Simulation summary

crystal  space group  case  measured  functional  remark  surface energy [J/m^2]
rutile (titanium dioxide)  -  (100) surface plane, 11.5 Å film  TiO2 (rutile, P42/mnm): mean surface energy 2.2 J/m² (anhydrous surface)  r²SCAN+rVV10  doubtful: it includes the strain energy of another functional's geometry  1.23
Pt3Se4Te2  C2/m  (100) surface, 10.1 Å film  -  DFT-PBE  -  0.61